DFT results

Al3Os2 (space group I4/mmm, no. 139), antisite disorder, long-range order parameter 0.75, where 1 is ordered and 0 random, begun with parallel moments by PBEsol → magnetic moment magnitude averaged over atoms 0.01 μB, largest local magnetic moment magnitude 1.00 μB